formula  case  theory  remark  surface coverage that minimizes the energy per molecule (out of 2.98, 3.98 and 4.47) [molecules/nm²]
bare wurtzite ZnO(10-10)  ordered monolayer of the amine C18H39N (R-NH2 → RNH2*, R = octadecyl)  r²SCAN+rVV10 on rev-vdW-DF2 geometries  this kind of calculation missed its lab check  2.98